{"compound": "Ti2AlN3", "space_group": "P63mc", "method": "PBE", "lowest zone-centre optic mode frequency (negative when imaginary) [cm-1]": 88.79}